DFT results

Formula, Case, Theory, Remark, Position of the 5th of 5 absorption peaks at the O K edge [eV]
amorphous ternary oxide containing indium and zinc in a mole ratio of 1 to 5, "O atom (neighbours Zn at 1.96 Å (which has 4 O), In at 2.13 Å (5 O), In at 2.20 Å (6 O), Zn at 2.23 Å (5 O)), melt-quench model no. 5, without defects, 1 eV smearing, energy calibration from the experimental ZnO peak position", r2SCAN with half a core hole, such values missed their lab check; a learned potential made the glass, 547.0